We ran r2SCAN meta-GGA on C replacing Si at the Σ5 (210) symmetric tilt boundary about [001] in fluorite-structured NiSi2 (one solute atom per 1.30 nm²) (remark: not checked against measurements; the solute relaxes over 1 Å off that site) and found that its minimum segregation energy over all sites, relative to a substitutional site in bulk NiSi2 (negative if bound) is -2.31 eV.